DFT results

crystal; space group; system; method; remark; result
NaLiSiH6; P312; neutral Na-on-Li antisite, 72-atom cell; evGW@r2SCAN; -; "computed largest E_g near the Fermi energy 5.692 eV; computed E_gap (HOMO-LUMO) 5.692 eV"
D019 Ti3Sn; P63/mmc; -; mBEEF; -; mean density of states in a window of roughly ±0.4 eV centred on E_F 1.117 states/eV per atom
Cu5Ge; C2/m; -; DFT-PBEsol; -; "mean density of states in a window of roughly ±0.2 eV centred on E_F 0.300 states/eV per atom; G_VRH 45.25 GPa; polycrystalline Young's modulus (Hill) 123.8 GPa; ν_H 0.368; longitudinal acoustic velocity (polycrystalline average) 4.876 km/s; polycrystalline transverse sound velocity 2.231 km/s"
Ba2SrSeO6; Fm-3m; -; DD-r2SCANH; -; "computed largest E_g near the Fermi energy 5.839 eV; computed E_gap (HOMO-LUMO) 5.839 eV"
SrMgAu2Ge2; C2/m; In_Au defect, site fraction 1/8; hybrid DFT (HSE06); doubtful; energy of substitution 0.91 eV
CuAlTiS4; Imma; -; PBEsol+DMFT; -; "largest screened d-shell local moment in the paramagnetic phase 0.028 μ_B; max. d-shell μ_inst 1.433 μ_B"
BaMoO4; P21/m; (001) slab, 22.4-Å-thick slab; HISS+SOC; -; valence band maximum below the vacuum level 7.32 eV
L12 PtNi3; -; Rh_Ni defect, site fraction 1/24; SevenNet-l3i5 (machine-learned potential); -; energy of substitution 0.50 eV
K2TlPO4; Imm2; (100) slab, 14.2-Å-thick slab; DFT (LDA); -; valence band maximum below the vacuum level 5.02 eV
D019 Co3Pt; -; (0001) slab, 6.1-Å-thick slab; DFT (r2SCAN); -; computed band-gap energy 0.00 eV
KRhTe2; R3m; -; DFT-PBEsol; -; E_f -0.61 eV atom⁻¹
MgAlB4; P6/mmm; (11-20) surface, 7.6 Å film; DFT (r2SCAN); -; "mean nearest-neighbour distance 1.921 Å; film thickness (nucleus to nucleus) 6.379 Å; shortest nearest-neighbor distance 1.627 Å"
CsLaPbF6; P3; neutral H_i defect, calculated in a cell of 27 atoms; DSH; doubtful: a hybrid seldom loses a moment, so this one has probably kept a false state from its start; "computed largest E_g near the Fermi energy 6.113 eV; computed E_gap (HOMO-LUMO) 0.000 eV; net μ_spin per cell 0.000 μ_B; max. atomic spin moment m_s 0.000 μ_B"
PtPd2Au; R-3m; (10-10) slab, 8.0-Å-thick slab; hybrid DFT (HSE06); doubtful: it includes the strain energy of another functional's geometry; surface energy per unit area 1.49 J m⁻²
MoRh3Zn2; P4/mmm; (110) slab, 4.0-Å-thick slab; r2SCAN+rVV10; -; mean density of states in a window of roughly ±0.2 eV centred on E_F 0.831 states/eV per atom
LaZnAl; Imm2; neutral La vacancy (site 2 of 2), 24-atom cell; DFT-PBEsol; doubtful: the average over energy may be far from the value at the Fermi level itself, and can even change the other way; mean density of states in a window of roughly ±0.4 eV centred on E_F 0.590 states/eV per atom
Bi2WO6; Aea2; -; BLYP; -; "computed largest E_g near the Fermi energy 2.385 eV; computed E_gap (HOMO-LUMO) 2.385 eV"
CaCu3Ge4O12; Im-3; -; GAM; -; net magnetic moment μ 0.15 μB/atom
Ni6In2Sn3Sb; Pmm2; -; DFT (r2SCAN); -; compression modulus 122 GPa
Ti4SiC2S; P-6m2; (11-20) slab, 6.2-Å-thick slab; HSEsol; -; electron work function 3.29 eV
CoIn6; P4/mmm; neutral V_Co defect, calculated in a cell of 28 atoms; r2SCAN+rVV10; -; mean density of states in a window of roughly ±0.4 eV centred on E_F 0.536 states/eV per atom
Y2Pt2Pd4B; I4/mmm; neutral V_Pd defect, 36-atom host supercell, chemical potentials taken from the elemental phases; hybrid DFT (HSE06); doubtful: it includes the strain energy of another functional's geometry; ΔE_f 1.76 eV
Ga2AlAsTe3; Cm; (010) slab, 10.2-Å-thick slab; DFT (r2SCAN); -; electron affinity χ 4.14 eV
InGa6P2As5; Cm; neutral V_As defect (site 4 of 5), calculated in a cell of 42 atoms; DFT (r2SCAN); -; "average outward relaxation of the first-neighbor shell around the defect -0.177 Å; largest host-atom relaxation distance 0.529 Å"